DFT results

| formula | space group | functional | result |
|---|---|---|---|
| Li2CoSnO4 | P2/m | r2SCAN+U | theoretical least direct gap 2.49 eV |
| La3BiO6 | C2/c | HSE | theoretical least direct gap 3.71 eV; theoretical band gap with spin-orbit coupling 3.65 eV; density 6.27 g/cm³; energy above competing phases 25 meV/atom |
| Cu2Ga2TeS3 | C2 | HSE | theoretical least direct gap 1.81 eV; theoretical band gap with spin-orbit coupling 1.77 eV; density 4.87 g/cm³; energy above competing phases 40 meV/atom |
| zinc-blende CoO | F-43m | r2SCAN+U | theoretical least direct gap 1.59 eV |